TiSi3C4 in Pmm2, neutral titanium vacancy, 32-atom cell, from the pure elements
functional: r2SCAN meta-GGA
remark: doubtful: it includes the strain energy of another functional's geometry
E_form: 7.15 eV

CsCl-type LaHg(110) surface, 16.6 Å film
functional: DFT-LDA
remark: doubtful: it includes the strain energy of another functional's geometry
surface energy σ: 0.87 J/m²

ordered Sc0.8Al0.2N in C2/m, neutral nitrogen vacancy (next to 1 Al and 5 Sc), 30-atom cell, from the pure elements
functional: DFT (PBE)
remark: doubtful: it includes the strain energy of another functional's geometry
E_form: 3.18 eV

AgO4I in I-42m, Se substituting for I, 1 in 4
functional: r2SCAN+D3(BJ)
a-axis length: 5.059 Å
ΔV_atom/V_atom: -3.945 %

FePdSi2(001) surface in P2_1, 14.0 Å film
functional: optB86b-vdW
remark: doubtful: it includes the strain energy of another functional's geometry
surface energy σ: 1.93 J/m²

In2Ga2AlAs5 in R3m, (11-20) surface, 6.2 Å film
functional: DFT (PBEsol)
electron affinity χ: 4.76 eV

ordered BiSbSe0.5S0.5Te2, 2D form
functional: r2SCAN+rVV10
electron affinity χ: 4.37 eV

niobium monoxide in Pm-3m, antimony-for-niobium substitution, 1 in 12
functional: DFT (PBE)
remark: doubtful: it includes the strain energy of another functional's geometry
substitution energy E_sub: 4.18 eV